Computed values

Cu2SiTe3 (space group Cc); an independent-particle absorption spectrum (r²SCAN+rVV10, shifted to HSE06's gap); computed height of the onset of absorption above the band gap: 0.18 eV; birefringence at 589 nm: 0.756; refractive index at 589 nm: 3.31
chalcopyrite As2MgSn (space group I-42d); an independent-particle absorption spectrum (r²SCAN+rVV10, shifted to HSE06's gap); computed height of the onset of absorption above the band gap: 0.11 eV; birefringence at 589 nm: 0.097; refractive index at 589 nm: 3.75
Fe2O5Te (space group P2_1/c), gap: own, wavelength: 413, thickness: 200; r²SCAN+U; computed height of the onset of absorption above the band gap: 0.13 eV; computed Kane energy of the transition across the least direct gap: 0.06 eV; refractive index at 413 nm: 2.88; birefringence at 413 nm: 0.441
beta-F6Na2Th, gap: HSE06, wavelength: 150, thickness: 500; an independent-particle absorption spectrum (r²SCAN, shifted to HSE06's gap); computed height of the onset of absorption above the band gap: 0.16 eV; refractive index at 150 nm: 1.71; birefringence at 150 nm: 0.007
AsBiCa2O6 (space group Cmc2_1), gap: own, wavelength: 589, thickness: 500; r²SCAN; computed height of the onset of absorption above the band gap: 0.40 eV; computed Kane energy of the transition across the least direct gap: 0.03 eV; refractive index at 589 nm: 2.01; birefringence at 589 nm: 0.104
AlSbTeZn (space group R3m), gap: own, wavelength: 589, thickness: 500; r²SCAN; computed height of the onset of absorption above the band gap: 0.23 eV; computed Kane energy of the transition across the least direct gap: 2.30 eV; refractive index at 589 nm: 3.25; birefringence at 589 nm: 0.053
ITaTe4 (space group P-1); an independent-particle absorption spectrum (r²SCAN, shifted to HSE06's gap); computed height of the onset of absorption above the band gap: 0.13 eV; birefringence at 589 nm: 2.750; refractive index at 589 nm: 3.67
Br9Rb2Ta3 (space group C2/m); an independent-particle absorption spectrum (r²SCAN, shifted to HSE06's gap); computed height of the onset of absorption above the band gap: 0.11 eV; birefringence at 589 nm: 0.921; refractive index at 589 nm: 3.42